First-principles data

Compound & Space group & System & Theory & Total magnetic moment per cell [μB] & Highest spin magnetic moment among all atomic sites [μB] \\
\hline
brucite-type CdH2O2 & - & neutral cadmium vacancy defect, 45-atom supercell, -1.6% in-plane biaxial strain, (0001)-oriented in the ordered crystal's frame & rSCAN & 2 & 0.174 \\
GeN4Si2 & No. 9 & neutral nitrogen vacancy defect (site 4 of 4), supercell size: 28 atoms & DFT-PBE & 0.999 & 0.135 \\
Cs3La3Si2I4 & Cc & Ba substituting for La (site 1 of 3), 1 in 6 & DFT-r2SCAN & 1 & 0.171 \\
Ga4SbAs3 & P-43m & neutral Ga-on-As antisite, 32-atom cell & PBEsol+D3(BJ) & 0.000 & 0.000 \\